First-principles data

formula  space group  case  theory  result
kesterite copper magnesium tin selenide  -  (110) facet  r2SCAN meta-GGA  E_surf 0.75 J m⁻²
α-strontium metasilicate  C2/c  -  r2SCAN meta-GGA  lattice thermal conductivity along the most conductive direction at 300 K (BTE, r2SCAN) 3.70 W m⁻¹ K⁻¹
SnTaTi2  Cmcm  (110) facet  r2SCAN meta-GGA  work function Φ 4.11 eV
AlNOZn  Pmc21  -  r2SCAN meta-GGA  bulk elastic modulus 172 GPa
Tb2TeS2  Immm  -  HSE06 hybrid DFT  mass density 5.52 g cm⁻³; energy above the convex hull of competing phases 1 meV per atom
boron carbide  Cm  -  HSE06 hybrid DFT  BTE-calculated κ_latt in the direction of easiest heat flow at 300 K (DFT-HSE06) 190.06 W m⁻¹ K⁻¹; HSE06 gain in phonon thermal conductivity at 300 K on removing isotope scattering 15.0 %
InSiTe3  R-3  -  HSE06+D3  net magnetization 0.00 Bohr magnetons per atom
calcite-type VBO3  R-3c  bands: r2scan, kelvin: 600  r2SCAN+DMFT on the frontier bands at 600 K, paramagnetic  PM-phase bandgap Eg with the frontier bands treated in DMFT 2.9 eV; paramagnetic-state persistent on-site moment (one Cartesian component) from dynamical mean-field theory on the frontier bands 2 μB
CoNbSn half-Heusler  -  -  r2SCAN with the gap of HSE06, with independent particles  extinction coefficient κ of the film at a wavelength of 248 nm 2.58; Re(ñ) of the film at 248 nm 2.10
MnPt5  P4/mmm  gap: HSE06, wavelength: 248, period: 100, width: 30, height: 150  r2SCAN, with independent particles  Re(ñ) of the film at 248 nm 1.16; extinction coefficient κ of the film at a wavelength of 248 nm 2.29
Mg3TeSe2  Cmc21  -  r2SCAN meta-GGA  net magnetization 0.00 Bohr magnetons per atom
RbSF5  Pnma  -  r2SCAN+rVV10  net magnetization 0.00 Bohr magnetons per atom